DFT results

Calculations on the (100) surface of SbOCl (P21/c) (ending in Cl over Sb and Cl, from the bulk band edges) with r2SCAN meta-GGA yield an electron affinity (EA) of 3.53 eV.

With HSE06 hybrid DFT, we obtain for the (10-12) surface of Pb5(PO4)3Cl (P63/m) (ending in O (out of Pb2O) over half a plane of Pb2O2, O, half a plane of Pb2P2O2, half a plane of Pb2O2, 2 Pb (out of Pb2O) and O, from the bulk band edges) an electron affinity (EA) of 2.27 eV.

With r2SCAN+rVV10, we obtain for the (0001) surface of Bi2Se2S (R-3m) (ending in Se over Bi, from the bulk band edges) an electron affinity (EA) of 5.13 eV.

With r2SCAN+U, we obtain for the (001) facet of jimboite (manganese orthoborate) (top layer Mn, then 2 O, from the bulk band edges) an electron affinity (EA) of 1.56 eV.

Calculations on the (001) facet of Ba₂CaWO₆ (barium calcium tungstate) (I4/m) (top layer O, then 2 Ba, from the bulk band edges) with HSE06 hybrid DFT yield an electron affinity (EA) of 0.91 eV.

Calculations on a (110)-oriented MgBeSi₂P₄ surface (I4̄) (top layer P, then BeSi, from the bulk band edges) with r2SCAN meta-GGA yield an electron affinity (EA) of 4.49 eV.

With HSE06 hybrid DFT, we obtain for the (101) surface of CaMgGe (Pnma) (ending in CaGe over Ca, from the bulk band edges) an electron affinity (EA) of 2.62 eV.

With HSE06 hybrid DFT, we obtain for a (011)-oriented Ba₂TaO₃N surface (Cmcm) (top layer Ba₂TaO₃N, then Ba₂TaO₃N, from the bulk band edges) an electron affinity (EA) of 1.68 eV.